Simulation summary

* Si(100)-(2×1), with one H on each dimer atom, reaction NiCp2 → NiC10H10* (in which the surface's Si-Si bond parts; NiCp2 = bis(cyclopentadienyl)nickel), 1.18 nm² cell: r²SCAN+rVV10 (remark: its electronic state is in doubt) C-Si distance at the transition state (a bond that the reaction forms, shorter of two) 2.10 Å, C-Si distance at the transition state (a bond that the reaction forms, longer of two) 3.36 Å, Si-Si distance at the transition state (a bond that the reaction breaks) 3.14 Å, lower bound on the transition state's imaginary frequency 149 cm-1